DFT results

Compound; Space group; Theory; Calculated energy gap [eV]
RbAgSnCl6; P312; DFT-HSE06; 3.43
Ga5AlP6; C222; DFT (LDA); 1.50